hydroxylated α-cristobalite SiO₂(101) (single silanols, 4.9 OH/nm²), loss peak (mostly the umbrella of CH3 bonded to Si) in the infrared difference spectrum (after less before, reacting groups only, field normal to the surface, 20 cm-1 line width) of the step O-SiMe3* + ZnEt2 → O-ZnEt* + SiMe3Et (earlier: SiMe3(NMe2) binds at O-H and loses NMe2 as HNMe2), in-plane cell area of 1.6 nm²; r2SCAN+rVV10 (remark: not checked against measurements; the product may have lower forms); decrease in IR intensity per cell (single-line equivalent, matched by peak height) 15 km/mol
β-Si₃N₄(0001) with 6.0 NH₂/nm² and 6.0 NH/nm², loss peak (mostly the N-H stretch of weakly hydrogen-bonded NH bonded to two Si) in the infrared difference spectrum (after less before, reacting groups only, field normal to the surface, 20 cm-1 line width) of the step N-H* + SiCl4 → N-SiCl3* + HCl, in-plane cell area of 1.5 nm²; r2SCAN+rVV10 (remark: not checked against measurements; the product may have lower forms); decrease in IR intensity per cell (single-line equivalent, matched by peak height) 22 km/mol
a-InGaZnO₄ with 6.9 surface OH sites per nm², loss peak (mostly the O-H stretch of hydrogen-bonded OH bonded to Ga) in the infrared difference spectrum (after less before, reacting groups only, field normal to the surface, 20 cm-1 line width) of the step O-ZrCl3* + H2O → O-ZrCl2(OH)* + HCl (earlier: ZrCl4 binds at O-H and loses Cl as HCl), in-plane cell area of 1.2 nm²; r2SCAN+rVV10 (remark: not checked against measurements; one small patch, and a learned potential made the glass; other bonds also changed, which the equation doesn't show; the product may have lower forms); decrease in IR intensity per cell (single-line equivalent, matched by peak height) 1.1 km/mol
H-covered Ge(001)-2×1, with its top layer of Si, loss peak (mostly the Si-H stretch of SiH2 bonded to two Ge; the lower in wavenumber of 2 such) in the infrared difference spectrum (after less before, reacting groups only, field normal to the surface, 20 cm-1 line width) of the step H* + H* → H2(g) (with both atoms from the first of two neighbouring top atoms that aren't dimerised (SiH-H and SiH-H); each site atom also has an outer H), in-plane cell area of 2.6 nm²; r2SCAN+rVV10 (remark: not checked against measurements; the product may have lower forms); decrease in IR intensity per cell (single-line equivalent, matched by peak height) 8.8 km/mol